Simulation summary

LDA gives InSnSb (P6$_{3}$mc, hexagonal) (-1.2% axial strain in the [0001] direction) a calculated band gap of 0.00 eV.